- pre-reaction complex of the gas-phase ligand exchange TaH3F2 + BH3 → TaH4F + BH2F, in the singlet electronic state: ωB97X-D3(BJ) r(Ta–F) of the scissile bond 1.87 Å, Ta–F Mayer BO (bond cleaved in the reaction) 1.04, r(B–H) of the scissile bond 1.26 Å, B–H Mayer BO (bond cleaved in the reaction) 0.64, tantalum–hydrogen distance for the bond that the reaction forms 2.03 Å, bond order (Mayer) of the Ta–H bond formed on going from reactants to products 0.32